Computed values

compound, system, functional, remark, result
isolated slab with 6 metal-atom layers built from bulk P42/nmc HfO2 in the (110) orientation, "indexed on a 3.6 × 3.6 × 5.2 Å cell, in-plane lattice relaxed, with areas as cut, bare, held to its symmetry", one-shot HSE06 on r2SCAN+rVV10 orbitals and geometries, this method missed its lab check; keeps its phase only while its symmetry is held; the k-mesh can miss a band edge, ionisation potential from the bulk valence band maximum averaged over the two faces 9.11 eV
bare W(110), "reaction Ru(EtCp)2 → C14H17Ru* + H* (by C-H scission; Ru(EtCp)2 = bis(ethylcyclopentadienyl)ruthenium) at a full inhibitor layer of aniline (bound by aniline → C6H6N* + ½ H2; 2.0 per nm²), 1.48 nm² cell", r2SCAN+rVV10, not checked against measurements, "transition-state energy relative to the separated reactants -0.50 eV; transition-state energy relative to the adsorbed state 0.61 eV; ΔETS, inhibited minus uninhibited surface, each at its best site 3.52 eV; final-state energy with products adsorbed, relative to reactants at infinite separation -1.41 eV"
a-InGaZnO4 model prepared by cooling at 270 K/ps, "H atom (of a hydroxyl; nearest O at 0.963 and 2.88 Å; its O has In at 2.15 Å (which has 6 O), In at 2.23 Å (5 O)) at interstitial H (charge -1; as a hydroxyl; nearest metals In at 2.7 Å, In at 2.8 Å, Ga at 3.2 Å, In at 3.5 Å and Zn at 3.5 Å)", HSE06 on r2SCAN geometries, "such values missed their lab check, which had only other elements; a learned potential made the glass; it may ionize in a larger cell; metals trap two of the electrons, and in HSE06 such forms are almost never as stable as charge +1", quadrupolar coupling C_Q(²H) 0.319 MHz; electric field gradient asymmetry parameter 0.03
reaction Zr(CH3)(Cp)* → Zr(CH3)* + (Cp)* on Si-terminated ZrSi2(021) (axes c < a < b), -, optB88-vdW//rev-vdW-DF2, this method puts whole depositions too far uphill, "energy change of the surface reaction, each species adsorbed on its own 1.21 eV"